delafossite PdCoO2(11-20) surface [R-3m], 8.4 Å film
functional: SevenNet-0 (machine-learned potential)
γ_surf: 0.6 J m⁻²

CuIn2PS2(1 0 0) surface [I-4m2], 8.0 Å film
functional: PBE+D3(BJ)
γ_surf: 0.7 J m⁻²

Cr2CN [P-3m1], (0001) surface, 8.1 Å film
functional: MACE-MPA-0 (machine-learned potential)
γ_surf: 1.3 J m⁻²

Y2ScInN4(0 1 0) surface [C2/m], 6.7 Å film
functional: PBE
remark: doubtful: it includes the strain energy of another functional's geometry
γ_surf: 2.0 J m⁻²

KF (potassium fluoride) [Fm-3m], (1 1 0) facet, 15.0 Å film
functional: LDA
remark: doubtful: it includes the strain energy of another functional's geometry
γ_surf: 0.5 J m⁻²

FeCo3 [Pm-3m], (111) surface, 4.0 Å film
functional: vdW-DF-cx
remark: doubtful: it includes the strain energy of another functional's geometry
γ_surf: 3.0 J m⁻²

ReFe3 [P63/mmc], (10-11) surface, 8.8 Å film
functional: PBE
remark: doubtful: it includes the strain energy of another functional's geometry
γ_surf: 3.4 J m⁻²

ZrV2CN2(11-20) surface [P3m1], 9.1 Å film
functional: PBE
remark: doubtful: it includes the strain energy of another functional's geometry
γ_surf: 2.0 J m⁻²

CoNiB(0 1 0) surface [Ima2], 4.9 Å film
functional: r2SCAN
remark: doubtful: it includes the strain energy of another functional's geometry
γ_surf: 2.9 J m⁻²

Hf2ZrC3(0 0 1) surface [Immm], 9.8 Å film
functional: LDA
γ_surf: 4.1 J m⁻²

CaMgS2(10-10) surface [R-3m], 5.6 Å film
functional: PBE+D3
remark: doubtful: it includes the strain energy of another functional's geometry
γ_surf: 1.0 J m⁻²

orthorhombic palladium monosilicide(0 1 0) surface, 8.6 Å film
functional: SevenNet-l3i5 (machine-learned potential)
γ_surf: 1.2 J m⁻²

Ni (nickel) [Fm-3m], (0 0 1) facet, 3.5 Å film
functional: PBE
γ_surf: 2.2 J m⁻²
expt.: Ni (Fm-3m): mean surface energy 2.385 J/m² (high temperature, printed temperature unit doubtful)

wurtzite aluminum phosphide(11-20) surface, 11.7 Å film
functional: PBE
γ_surf: 0.8 J m⁻²

TiSi (titanium monosilicide) [Cmmm], (1 0 0) facet, 5.4 Å film
functional: rVV10
remark: doubtful: it includes the strain energy of another functional's geometry
γ_surf: 1.7 J m⁻²

KRbAu2(1 1 0) surface [Fm-3m], 8.7 Å film
functional: PBE
γ_surf: 0.2 J m⁻²

FeTi2S2Se2(0 1 0) surface [C2/m], 8.4 Å film
functional: r2SCAN
remark: doubtful
γ_surf: 0.9 J m⁻²

Sc4InN5 [C2/m], (100) surface, 9.2 Å film
functional: PET-MAD-S 1.6 (machine-learned potential)
γ_surf: 3.5 J m⁻²

Al3NPAs(0 1 0) surface [Imm2], 7.4 Å film
functional: MACE-MPA-0 (machine-learned potential)
γ_surf: 0.7 J m⁻²

Bi2Sb2SeTe5(0 1 0) surface [Cm], 6.4 Å film
functional: PBEsol
γ_surf: 0.4 J m⁻²

Ni4As3Bi(1 0 0) surface [Imm2], 5.5 Å film
functional: PBEsol
γ_surf: 1.1 J m⁻²

ThSi2 [I41/amd], (110) surface, 4.3 Å film
functional: r²SCAN+SOC
remark: doubtful: it includes the strain energy of another functional's geometry
γ_surf: 1.1 J m⁻²

In2Ga3Sb5(1 0 0) surface [Imm2], 6.7 Å film
functional: PBEsol
γ_surf: 0.5 J m⁻²

rock-salt vanadium carbide(0 0 1) surface [Fm-3m], 6.2 Å film
functional: PET-OMat-S (machine-learned potential)
γ_surf: 1.1 J m⁻²
expt.: VC (Fm-3m): mean surface energy 1.35 J/m²

Te2Se(1 0 0) surface [C2], 14.4 Å film
functional: PBE+D3
γ_surf: 0.3 J m⁻²

SrAlSi(11-20) surface [P-6m2], 6.4 Å film
functional: PBEsol
γ_surf: 1.0 J m⁻²

ZnHgSTe [R3m], (11-20) surface, 8.6 Å film
functional: PBE+D3
remark: doubtful: it includes the strain energy of another functional's geometry
γ_surf: 0.4 J m⁻²

YSc5N6(1 0 0) surface [C2/m], 14.6 Å film
functional: PBE
γ_surf: 2.7 J m⁻²

scheelite-type KO4I(0 0 1) surface, 13.0 Å film
functional: PET-OMat-S (machine-learned potential)
γ_surf: 0.1 J m⁻²

Mg4CdSe5(11-20) surface [R3m], 6.4 Å film
functional: PET-MAD-S 1.6 (machine-learned potential)
γ_surf: 0.5 J m⁻²

LaTaO4 (lanthanum tantalate) [I-4m2], (1 0 0) facet, 10.0 Å film
functional: r2SCAN
γ_surf: 0.6 J m⁻²

zinc-blende ZnSe [F-43m], (110) surface, 8.0 Å film
functional: PBE
γ_surf: 0.4 J m⁻²
expt.: surface energy 0.6 J/m² ((110) face, fracture energy, fracture experiments)